{"formula": "bare (101) surface of anatase TiO2", "case": "ordered monolayer of the thiol C6HF5S (R-SH → RS* + H*, R = pentafluorophenyl, H* on a surface anion)", "xc": "rev-vdW-DF2", "remark": "not checked against measurements; a small difference, which magnifies errors", "incremental reaction energy per added molecule (2.07 → 2.58 nm⁻², negative if exothermic) [eV]": -1.2, "incremental reaction energy per added molecule (2.58 → 3.45 nm⁻², negative if exothermic) [eV]": -0.6}
{"formula": "clean (-111) surface of monoclinic ZrO2", "case": "ordered monolayer of the thiol C11H24OS (R-SH → RS* + H*, R = 11-hydroxyundecyl, H* on a surface anion)", "xc": "BEEF-vdW on rev-vdW-DF2 geometries", "remark": "not checked against measurements; a small difference, which magnifies errors; at one density or more, protons moved, so the layer isn't quite the equation's product", "incremental reaction energy per added molecule (2.25 → 4.51 nm⁻², negative if exothermic) [eV]": -0.9}
{"formula": "bare NiAl(110)", "case": "ordered monolayer of the carboxylic acid C19H38O2 (R-COOH → RCOO* + ½ H2, R = octadecyl)", "xc": "rev-vdW-DF2", "remark": "not checked against measurements; a small difference, which magnifies errors", "incremental reaction energy per added molecule (3.46 → 4.33 nm⁻², negative if exothermic) [eV]": -3.2}
{"formula": "hydroxyl-terminated α-Al2O3(1-102) (4.1 terminal + 4.1 bridging OH per nm²)", "case": "ordered monolayer of the aminosilane C8H21NSi (O-H* + R-SiMe2(NMe2) → O-SiMe2R* + HNMe2, R = butyl)", "xc": "optB88-vdW on rev-vdW-DF2 geometries", "remark": "not checked against measurements; a small difference, which magnifies errors", "incremental reaction energy per added molecule (2.05 → 2.74 nm⁻², negative if exothermic) [eV]": -0.9}
{"formula": "hydroxylated rutile SnO2(110), with 4.7 terminal OH and 4.7 bridging OH per nm²", "case": "ordered monolayer of the aminosilane C14H16F17NSi (O-H* + R-SiMe2(NMe2) → O-SiMe2R* + HNMe2, R = 1H,1H,2H,2H-perfluorodecyl)", "xc": "optB88-vdW on rev-vdW-DF2 geometries", "remark": "not checked against measurements; sensitive to the slab's thickness; a small difference, which magnifies errors", "incremental reaction energy per added molecule (2.33 → 3.11 nm⁻², negative if exothermic) [eV]": -0.2}